compound; space group; case; functional; remark; result
monoclinic zirconium dioxide; -; F_O center, Wyckoff position 4e at (0.43, 0.17, 0.66); DD-RSH-CAM; further charges may be stable; "zero phonon line (hole capture at charge 0) 5.82 eV; relaxation energy (hole capture at charge 0) 0.93 eV; mean phonon energy (hole capture at charge 0) 71 meV; lower bound on the Huang Rhys factor (hole capture at charge 0) 13.1; classical barrier to nonradiative capture (hole capture at charge 0) 6.44 eV; emission peak if radiative (hole capture at charge 0) 4.89 eV"
pyrochlore scandium disilicate; #227; Ni_Sc center; r²SCAN with HSE06 band edges; -; "zero phonon line (electron capture at charge 0) 4.32 eV; relaxation energy (electron capture at charge 0) 0.74 eV; mean phonon energy (electron capture at charge 0) 79 meV; lower bound on the Huang Rhys factor (electron capture at charge 0) 9.4; classical barrier to nonradiative capture (electron capture at charge 0) 4.32 eV; emission peak if radiative (electron capture at charge 0) 3.58 eV"